In2HfO5 (Pnma)
functional: r2SCAN
density ρ: 7.94 g/cm3
formation energy ΔEcp relative to the most competing phases: 111 meV/atom
cohesion energy: 5.64 eV per atom

monoclinic Au6Cu3Ge3SiP5 (Pc), ISPIN = 1
functional: r2SCAN+rVV10
density ρ: 8.92 g/cm3
cohesion energy: 3.94 eV per atom
DOS at EF: 0.128 per eV per atom